Computed values

Li_Ti substitutional defect in amorphous Ti38B25N37, site average by RPBE on r2SCAN geometries (remark: not checked against measurements; a learned potential made the glass; some hops don't start from their lowest state; only 2 sites gave a value; sites were chosen for an easy hop of the host's atom) => impurity–vacancy binding energy with a neighboring V_Ti (positive values mean attraction) 0.04 eV, energy barrier for hopping into an adjacent Ti vacancy 0.12 eV, vacancy-hop activation energy relative to Ti self-diffusion (migration barrier difference minus binding energy) -1.19 eV
Zr_Ti substitutional defect in amorphous Ti42Si8N50, site average by PBEsol on r2SCAN geometries (remark: not checked against measurements; a learned potential made the glass; sites were chosen for an easy hop of the host's atom) => impurity–vacancy binding energy with a neighboring V_Ti (positive values mean attraction) -0.03 eV, energy barrier for hopping into an adjacent Ti vacancy 0.79 eV
Bi_Ti substitutional defect in amorphous Ti42Si8N50, site average by r²SCAN (remark: not checked against measurements; a learned potential made the glass; some hops differ from the host atom's; some hops don't start from their lowest state; only 2 sites gave a value; sites were chosen for an easy hop of the host's atom) => impurity–vacancy binding energy with a neighboring V_Ti (positive values mean attraction) 0.54 eV, vacancy-hop activation energy relative to Ti self-diffusion (migration barrier difference minus binding energy) -1.18 eV